First-principles data

Within rev-vdW-DF2, a single H adatom on a suspended As monolayer with the buckled hexagonal structure (remark: not checked against measurements) is found to have a formation energy when neutral (from H2 gas) of 1.08 eV.
Cl on S's site beside Cl on S's site in the same plane in free-standing monolayer 2H-WS2 was studied in rev-vdW-DF2 (remark: not checked against measurements), where its formation energy when neutral (from Cl2 gas and α-S) equals 2.64 eV.
Ni on N's site in free-standing monolayer h-BN was studied in HSE06 (remark: a hybrid suits the metal reservoir poorly; a lower bound, as the guest's own compounds aren't counted; not checked against measurements), where its formation energy when neutral (B-rich, with Ni from fcc Ni) equals 4.98 eV and its formation energy when neutral (N-rich, with Ni from fcc Ni) equals 7.65 eV.
Within r2SCAN+rVV10, the S adatom on freestanding 1L-MoS2 (2H, biaxial strain ε = +2%) (remark: not checked against measurements) is found to have a formation energy when neutral (from α-S) of 1.01 eV, a formation energy when neutral (Mo-rich) of 2.38 eV and a formation energy when neutral (S-rich) of 1.01 eV.
Within HSE06, Cd on In's site in free-standing monolayer InSe (remark: not checked against measurements) is found to have a formation energy when neutral (from hcp Cd and solid In) of 1.01 eV.
Within r2SCAN+rVV10, Ti-for-Hf substitution in a freestanding 1T-phase HfSe2 monolayer (remark: a lower bound, as the guest's own compounds aren't counted; not checked against measurements) is found to have a formation energy when neutral (Hf-rich, with Ti from hcp Ti) of 0.86 eV and a formation energy when neutral (Se-rich, with Ti from hcp Ti) of -3.54 eV.
Sn-for-Ge substitution in suspended single-layer GeS with puckered (phosphorene-like) structure was studied in rev-vdW-DF2 (remark: a lower bound, as the guest's own compounds aren't counted; not checked against measurements), where its formation energy when neutral (Ge-rich, with Sn from α-Sn) equals -0.33 eV and its formation energy when neutral (S-rich, with Sn from α-Sn) equals -0.79 eV.
C_Se in free-standing monolayer 2H-WSe2 under 2% biaxial tensile strain was studied in rev-vdW-DF2 (remark: a lower bound, as the guest's own compounds aren't counted; not checked against measurements), where its formation energy when neutral (W-rich, with C from graphite) equals 2.26 eV and its formation energy when neutral (Se-rich, with C from graphite) equals 2.98 eV.
Within HSE06, Mg substituting for Ga in free-standing monolayer GaSe (remark: a lower bound, as the guest's own compounds aren't counted; not checked against measurements) is found to have a formation energy when neutral (Ga-rich, with Mg from hcp Mg) of 0.27 eV and a formation energy when neutral (Se-rich, with Mg from hcp Mg) of -1.15 eV.
Ag-for-Pt substitution in a freestanding 1T-phase PtSe2 monolayer was studied in rev-vdW-DF2 (remark: not checked against measurements), where its formation energy when neutral (from fcc Ag and fcc Pt) equals 2.19 eV.
N on S's site in free-standing monolayer PdS2 (pentagonal) was studied in HSE06 (remark: a hybrid suits the metal reservoir poorly; not checked against measurements), where its formation energy when neutral (from N2 gas and α-S) equals 2.38 eV.
Te adsorbed on free-standing single-layer GaTe was studied in HSE06 (remark: not checked against measurements), where its formation energy when neutral (from solid Te) equals 1.29 eV, its formation energy when neutral (Ga-rich) equals 2.22 eV and its formation energy when neutral (Te-rich) equals 1.29 eV.
OH on Te's site in free-standing monolayer 2H-MoTe2 was studied in HSE06 (remark: the same atoms are lower as another defect; a lower bound, as the guest's own compounds aren't counted; not checked against measurements), where its formation energy when neutral (Mo-rich, with O from O2 gas and H from H2 gas) equals -1.30 eV and its formation energy when neutral (Te-rich, with O from O2 gas and H from H2 gas) equals -0.80 eV.
Within HSE06, Cl-for-S substitution in a freestanding 1T-phase SnS2 monolayer (remark: depends on the cell's size; a lower bound, as the guest's own compounds aren't counted; not checked against measurements) is found to have a formation energy when neutral (Sn-rich, with Cl from Cl2 gas) of -0.60 eV and a formation energy when neutral (S-rich, with Cl from Cl2 gas) of 0.08 eV.
free-standing single layer of 1T-SnSe2 with one adsorbed tin atom was studied in HSE06 (remark: depends on the cell's size; not checked against measurements), where its formation energy when neutral (from α-Sn) equals 0.45 eV, its formation energy when neutral (Sn-rich) equals 0.45 eV and its formation energy when neutral (Se-rich) equals 1.66 eV.
an interstitial atom of O sitting inside the free-standing BiOCl monolayer was studied in HSE06 (remark: the same atoms are lower as another defect; not checked against measurements), where its formation energy when neutral (from O2 gas) equals 2.27 eV.